Calculated properties

According to LDA, rutile VO2 (P42/mnm) has a density of states within about 0.2 eV of the Fermi level of 0.619 states/eV per atom, a spin polarisation near the Fermi level of 44.98 % and a largest spin moment on one atom of 0.799 μB.